HfFe3Co8Ga4 (space group R-3m) was studied in DFT-r2SCAN, where its Hf spin moment magnitude (with SOC) equals 0.18 Bohr magnetons, its Fe spin moment magnitude (with SOC) equals 2.98 Bohr magnetons and its net spin moment with SOC equals 16.39 μB per formula unit.
Within r2SCAN+rVV10, alpha-Bi₄Rh is found to have a principal EFG component Vzz at the Bi site of 25.5 ×10²¹ V/m², an asymmetry parameter of the electric field gradient at Bi of 0.09, a Bi NQCC (absolute value) of 261 MHz and a highest NQR transition frequency for Bi of 43.4 MHz.